1. Ru(0001)-(2×2)-O (hcp hollow, 1/4 ML), band of the umbrella of CH3 bonded to O (one mode per cell) at the reacting site after the step MeOH → OMe* + H* (MeOH dissociates at a bond to H), 1.0 nm² supercell: rev-vdW-DF2 (remark: such values missed their lab check in r2SCAN+rVV10; the product may have lower forms) harmonic wavenumber 1391 cm-1
2. ZrC (Fm-3m), K migration by the vacancy mechanism, on Zr's site, paired with a vacancy of Zr: optB86b-vdW on r²SCAN geometries (remark: the same calculation in r2SCAN missed its lab check; a lower path may be missing) activation energy of diffusion at a fixed vacancy concentration 0.43 eV
3. polar dissociation of an isolated HfF4(C2H4) molecule to HfF4⁻ and C2H4⁺ by electron impact: CCSD(T)//ωB97X-D3(BJ) (remark: not checked against measurements) thermochemical threshold energy at 0 K 10.38 eV
4. orthorhombic Sb2S3, F(S), at the 4c position, 3 × Sb at ⟨d⟩ = 2.75 Å: r²SCAN+rVV10 with HSE06 band edges (remark: such peaks were too low in GaN; this method missed its lab check on levels) emission peak if radiative (hole capture at charge -1) 0.55 eV
5. ferroelectric HfO2 (space group Pca2_1) with lanthanum on 12.5% of the cation sites filling contiguous a-normal cation layers in succession and compensated by vacancies on 3.12% of the oxygen sites, mechanically free, Hf28La4O62 cell, monodomain, long axis as 1, polarization as 3, sign of P taken from the fluorite reference: r²SCAN+rVV10 (remark: not checked against measurements) elastic constant C11 353 GPa, elastic constant C22 376 GPa, elastic constant C33 373 GPa, elastic constant C23 133 GPa, elastic constant C13 118 GPa, elastic constant C12 146 GPa
6. H added to a regular As-As bond near the interface of Al2O3 on the As-terminated (001) face of GaAs, 1.0 Å deep in GaAs, interface 1, top As-terminated GaAs(001)/Al2O3 interface: DFT-HSE06 (remark: one site in one model; this method missed its lab check) isotropic As-75 hyperfine coupling of the atom with the most spin (charge state 0) 95.5 MHz
7. vacancy-compensated Ho-doped Pca2₁ ZrO2, Ho on 6.25% of cation sites and vacancies on 1.56% of O sites, zero pressure, single Zr30Ho2O63 SQS realization, uniform (no nucleation or domain walls) switching through the tetragonal phase: r²SCAN+rVV10 (remark: 4f levels left out) volume per cation site (at the transition state) 34.23 Å³, calculated band gap (at the transition state) 4.06 eV
8. H migration (outward) at ZrSi2(021) (Si termination), axis convention c < a < b, Γ_H = 1.6 nm⁻², subsurface (0–2.58 Å) to surface, between the most stable sites: RPBE on rescaled rev-vdW-DF2 geometries (remark: not checked against measurements) overall barrier (without zero-point energy) 0.02 eV
9. AlP (F-43m) with Ge on 3.12% of the P sites (7.6×10²⁰ cm⁻³), periodic array of neutral dopants, at the undoped r2SCAN lattice, site symmetry -43m, no spin-orbit coupling: HSE06 on r²SCAN geometries (remark: not checked against measurements; another form is close in energy, and other methods may prefer it; its carriers are neither clearly free nor bound; the valence band edge is ill-defined) calculated mean energy of the lowest minority-spin Ge p level in the gap (above the valence band edge) 0.080 eV, calculated bottom of the lowest minority-spin Ge p level in the gap (above the valence band edge) 0.08 eV, calculated top of the lowest minority-spin Ge p level in the gap (above the valence band edge) 0.080 eV, filling of the lowest minority-spin Ge p level in the gap 100 %, share on Ge of the lowest minority-spin Ge p level in the gap 36 %
10. bixbyite In2O3 (Ia-3, #206), Sr(In), indium site of S6 point symmetry, defect with charge -1 e: HSE06 (partly with r²SCAN force constants) + T-matrix (remark: not checked against measurements; the defect's scattering is probably a little low; a charged defect's resonance can depend on the cell's size) lowest resonant phonon-scattering frequency (sharp or broad, from the scattering phase shifts) 2.1 THz
11. adsorbate-free RuAl(110), ordered monolayer of the thiol C11H25NS (R-SH → RS* + ½ H2, R = 11-aminoundecyl), 2-molecule cell, 5.32 molecules/nm²: rev-vdW-DF2 (remark: this kind of calculation missed its lab check; r2SCAN+rVV10's magnetism here may be an artefact; such changes were mostly too negative) change in work function on coating -0.75 eV
12. non-crystalline Sc2O3, one Kr atom, at one cell's bottleneck, in a ring of 4 Sc and 4 O atoms, centred 1.62 Å from the nearest atom of the undisturbed glass, closest contact Kr to O 2.41 Å: rev-vdW-DF2 on r²SCAN+rVV10 geometries (remark: not checked against measurements; a learned potential made the glass; bonds of the glass change; a lower path may be missing) barrier to permeation (highest point of the easiest path through the glass, relative to the free gas) 5.99 eV, barrier to diffusion (highest point of the easiest path through the glass, relative to the lowest site) 2.99 eV
13. V_N–H complex near the Al2SiO5/GaN(0001) interface, 1.5 Å deep in GaN, interface 1, Ga-face (0001) GaN/Al2SiO5: DFT-r2SCAN (remark: one site in one model; the defect moves or rebonds away from this site; the passivant doesn't stay bonded at the defect; not checked against measurements) binding energy (positive if bound) relative to a free H atom (charge +1 before and after) 1.09 eV, binding energy (positive if bound) relative to a free H atom (Fermi level at the CBM of GaN) 2.40 eV
14. a-InGaZnO4 cooled at a rate of 3 × 10¹² K/s, O atom (neighbours Ga at 1.85 Å (which has 4 O), In at 2.12 Å (6 O), Zn at 2.13 Å (4 O), In at 2.52 Å (6 O)), quenched sample no. 8, free of defects, convolved with a 1 eV broadening function, energies calibrated on the observed peak of ZnO: LAK with a full core hole on r²SCAN geometries (remark: not checked against measurements; a learned potential made the glass) peak cross-section of the O K-edge absorption (1st of 3 peaks) 0.91 Mb, peak cross-section of the O K-edge absorption (2nd of 3 peaks) 0.93 Mb, peak cross-section of the O K-edge absorption (3rd of 3 peaks) 0.89 Mb
15. 5-atom Mg cluster on the β-Si3N4(10-10) surface terminated by 4.5 NH2 and 4.5 NH per nm², most stable configuration found, no reaction with the surface: DFT-PBEsol (remark: the same calculation in r2SCAN+rVV10 missed its lab check) binding energy per atom against isolated adatoms (positive if bound) 0.56 eV, energy per atom relative to the bulk metal 0.90 eV, binding energy per atom against free atoms (positive if bound) 0.82 eV, energy to split into adsorbed clusters of 3 and 2 atoms 1.37 eV
16. a single Sn adatom on bare β-Mo2N(001): r²SCAN+rVV10 (remark: this method missed its lab check on metal adatoms; the slab's magnetism may be an artefact) adsorption energy from the free atom (negative if bound) -4.502 eV
17. titanium cluster (n = 5) on a monolayer MoSe2 support: r²SCAN+rVV10 (remark: this method missed its lab check; reactions weren't searched for, so a lower one may exist) energy of a form that breaks surface bonds, relative to the lowest intact form -3.94 eV
18. Ni3 Si1 (Pm-3m, #221), vacancy-mediated migration of Bi, Bi substituting for Ni together with an Ni vacancy as the initial state, whose lowest-energy solute-vacancy complex places Bi on an Si site: DFT-r2SCAN (remark: not checked against measurements; an upper bound; activation energies built on it missed their lab check) migration barrier (in all three dimensions) 2.49 eV, top of the highest hop in which the guest moves (above the lowest guest-vacancy pair) 1.44 eV
19. gaseous Y(OEt)3, name: triethoxoyttrium: r²SCAN-D4//ωB97X-D3(BJ) (remark: not checked against measurements) vertical ionization energy 8.10 eV, adiabatic ionization energy 8.10 eV, vertical electron affinity 0.39 eV, adiabatic electron affinity 0.59 eV, anion vertical detachment energy 0.73 eV
20. fourth intermediate in the aqueous cleavage of the Si-H bond of SiH2(NH2)-H (a cluster model of hydrogen-rich nitride or polysilazane) by F⁻, 3 further explicit waters, etchant at 1 mol/L, associative path; at this point: with the bond broken and a new group on the center: ωB97M-V/SMD//B3LYP-D4 intrinsic atomic orbital charge on the central Si 1.39 e, intrinsic atomic orbital charge on the leaving H -0.56 e
21. bare α-quartz SiO2(0001), closed by siloxane bridges, band of the umbrella of CH3 bonded to Si (3 modes per cell) at the reacting site after the step SiMe3(NMe2) → SiMe3* + NMe2*, 1.4 nm² cell: r²SCAN+rVV10 (remark: such values missed their lab check in r2SCAN+rVV10; the product may have lower forms) harmonic wavenumber (intensity-weighted mean) 1265 cm-1, harmonic wavenumber with D in place of H 1007 cm-1
22. (2×1)-reconstructed Si(100) surface with one Si–OH and one Si–H per dimer, all Si–OH on the same side of the row, C atom (in a molecule with no bond to the surface; bonded to 3 H and C; one of 2 alike) of intact adsorbed acetone, surface coverage 0.85 nm⁻²: r²SCAN on r²SCAN+rVV10 geometries (remark: the surface is metastable, as it has a lower form; at best metastable, as a reacted form is lower) Bader charge of C (ground state) -0.03 e, Bader charge of C (with the core hole, counting its charge) -1.15 e, adsorbate's gain of Bader electrons with the core hole (which overstates the charge transfer) 0.08
23. 2×1-reconstructed Ge(001), otherwise Cl-terminated, reaction CH3* + H* → CH4(g) (recombinative desorption) at the two atoms of one dimer (Ge-CH3 and Ge-H), surface cell area 2.56 nm²: HSE06-D3(BJ)//r²SCAN+rVV10 with a ωB97M-V cluster correction (remark: not checked against measurements) reaction energy (to the separated products) 1.23 eV, reaction energy (to the adsorbed products, before desorption) 0.91 eV, desorption energy of the gaseous product 0.31 eV
24. V on Ta's site in amorphous Ta50N32O18, mean over sites: DFT-r2SCAN (remark: not checked against measurements; a learned potential made the glass; sites were chosen for an easy hop of the host's atom) binding energy to a neighbouring Ta vacancy (positive if they attract) -0.26 eV, activation energy of the vacancy hop relative to Ta's own (barrier difference less binding) -0.20 eV
25. β-Ga2O3 (C2/m, #12), Br(O), charge +2, spin 1/2, on the O site with 3 Ga at a mean 1.91 Å, about C1 symmetry, nucleus: Ga with 6 O at 1.90 to 2.08 Å, 2.08 Å from the atom with the most spin: DFT-HSE06 (remark: this charge is never the stable one; the isotropic part lacks core polarization) principal ⁶⁹Ga hyperfine value (smallest in size) -31.2 MHz, principal ⁶⁹Ga hyperfine value (middle in size) -31.8 MHz, principal ⁶⁹Ga hyperfine value (largest in size) -33.5 MHz
26. bare TiN(100), N atom (in C12H29N3Ta; bonded to C and Ta, and to Ti of the surface) of the adsorbed product of the step Ta(NtBu)(NEt2)3 → Ta(NtBu)(NEt2)2* + NEt2*, coverage 0.86 per nm²: r²SCAN ΔSCF on r²SCAN+rVV10 geometries (remark: not checked against measurements; the product may have lower forms) initial-state part of the N 1s shift (relative to N bonded to C and Ta in gaseous Ta(NtBu)(NEt2)3, after adding the adsorbate-free surface's work function) 0.69 eV
27. Y,Mo-codoped polar orthorhombic Hf0.5Zr0.5O2 (Pca2₁) with 12.5% Y and 6.25% Mo on the cation sites, zero pressure, single Hf13Zr13Y4Mo2O64 SQS realization, uniform (no nucleation or domain walls) switching through the tetragonal phase: r²SCAN+rVV10 (remark: the tetragonal structure is distorted) mean travel of the anions relative to the cations 0.527 Å, effective charge of an anion over its travel -1.95 e
28. Si3N4 on the polar faces of Al0.25Ga0.75N, N dangling bond (backed by two Si and one Ga) (charge 0; spin moment 1 μB; 1.3 Å into the amorphous Si3N4 from the interface at the metal face (0001) of Al0.25Ga0.75N; nearest its centre are N at 0.0 Å, Si at 1.7 Å and Si at 1.8 Å) in a stack: PBEsol on HSE06 geometries (remark: atoms' shifts narrowly missed their lab check; one small model of the interface; the carrier is trapped on other atoms nearby) initial-state N 1s binding-energy shift caused by the defect (one atom 2.9 Å from the defect's centre) -0.26 eV, initial-state N 1s binding-energy shift caused by the defect (one atom 3.0 Å from the defect's centre, the lower in value of 2 sorts there) -0.22 eV, initial-state N 1s binding-energy shift caused by the defect (one atom 3.0 Å from the defect's centre, the higher in value of 2 sorts there) -0.13 eV, initial-state N 1s binding-energy shift caused by the defect (one atom 3.1 Å from the defect's centre, the 3rd highest in value of 3 sorts there) -0.40 eV, initial-state N 1s binding-energy shift caused by the defect (one atom 3.1 Å from the defect's centre, the 2nd highest in value of 3 sorts there) -0.23 eV, initial-state N 1s binding-energy shift caused by the defect (one atom 3.1 Å from the defect's centre, the highest in value of 3 sorts there) -0.05 eV
29. Zn/ZrN(100) (single adatom, bare surface): transition-state theory on r²SCAN+rVV10 (remark: this method missed its lab check on barriers; the program warned about an electronic state) rate per path of hopping in the easiest direction (25 °C) 4.8e+08 s⁻¹, rate per path of hopping in the easiest direction (100 °C) 2.6e+09 s⁻¹, rate per path of hopping in the easiest direction (250 °C) 1.8e+10 s⁻¹, rate per path of hopping in the easiest direction (400 °C) 5.1e+10 s⁻¹
30. monoclinic ZrO2 (P21/c), Sc on Zr's site next to Y on Zr's site, charge -1, spin 1/2, about C1 symmetry, nucleus: Sc with 7 O at 2.08 to 2.28 Å, part of the defect, 2.15 Å from the atom with the most spin: DD-PBE0 on HSE06 geometries (remark: not checked against measurements; this charge is never the stable one) quadrupole coupling eQVzz/h of ⁴⁵Sc 7.04 MHz
31. YAG (Y3Al5O12) (Ia-3d), Au on Y's site, with the pure elements as reservoirs: r²SCAN with HSE06 band edges (remark: not checked against measurements) formation energy with Fermi level in mid gap 11.25 eV, most stable charge with Fermi level in mid gap -1 e
32. Ga-site W near the a-Al2O3/a-InGaZnO4 interface, within a-InGaZnO4, 0.6 Å beyond interface 2, first shell of 5 O: DFT-HSE06 (remark: one site in one model; not converged with the cell's size; an unsure charge correction) effective correlation energy U (charge +2) 0.31 eV, effective correlation energy U (charge +1) 0.00 eV